Calculated properties

| Crystal | System | Functional | Remark | Nuclear quadrupole coupling constant C_Q of ¹⁷O [MHz] | EFG tensor asymmetry |
|---|---|---|---|---|---|
| amorphous InGaZnO4 cooled from the melt at 270 K/ps | O atom (bonded to 2 In and 2 Ga; to 2 In and 1 Ga without the defect; 2.66 Å from the defect) at an O vacancy holding one H (charge -1; as H on metal; the missing O was bonded to 2 In, 1 Ga and 1 Zn; nearest metals In at 1.9 Å, Ga at 1.9 Å, Zn at 2.0 Å, In at 2.7 Å and Ga at 3.6 Å) | r2SCAN | such values missed their lab check; a learned potential made the glass; it may ionize in a larger cell; metals trap two of the electrons, and in HSE06 such forms are almost never as stable as charge +1 | -2.27 | 0.78 |